crystal  symmetry  method  result
Sr₂CuTaO₆  C2/m, monoclinic  r²SCAN  hole mass (at 2° from the normal to the bc plane) 0.58 m_e; hole mass (at 2° from c) 3.8 m_e; hole mass (along b) 4.4 m_e
RuI₃Cl  Cmcm, orthorhombic  r²SCAN+rVV10  hole mass (along c) 0.88 m_e; hole mass (along a) 1.1 m_e; hole mass (along b) 7.6 m_e
BaCr₂(P₂O₇)₂  P1̄, triclinic  r²SCAN+U  hole mass (along a) 5.6 m_e
Fr₂NbIBr₅  I4mm, tetragonal  r²SCAN+rVV10  hole mass (in the ab plane) 2.0 m_e; hole mass (along c) 1.8 m_e
C4H2CsN3O4  P21/c  r²SCAN+rVV10  hole mass (along b) 4.6 m_e; hole mass (along [101]) 18 m_e
Ca3P2  C2/m  r²SCAN+rVV10  hole mass (at 15° from [10−1]) 0.61 m_e; hole mass (along b) 5.0 m_e; hole mass (at 11° from [101]) 7.1 m_e
NaTl₃Zn₂F₈  P3̄m1, trigonal  r²SCAN  hole mass (in the ab plane) 3.6 m_e; hole mass (along c) 5.2 m_e
CoAsTe  Pbca, orthorhombic  r²SCAN  hole mass (along c) 0.39 m_e; hole mass (along a) 0.58 m_e; hole mass (along b) 1.1 m_e
Ca₂Ta₂VO₈  C2/c, monoclinic  r²SCAN+U  hole mass (along b) 8.8 m_e; hole mass (along c) 26 m_e
Rb₂LaGaO₄  I4̄, tetragonal  r²SCAN  hole mass (in the ab plane) 4.6 m_e; hole mass (along c) 17 m_e
Rb₂CaCd₂S₄  C2/m, monoclinic  r²SCAN+rVV10  hole mass (at 4° from c) 0.46 m_e; hole mass (at 4° from the normal to the bc plane) 3.7 m_e; hole mass (along b) 5.2 m_e
MgAs₂O₆  P3̄1m, trigonal  r²SCAN  hole mass (in the ab plane) 11 m_e; hole mass (along c) 1.6 m_e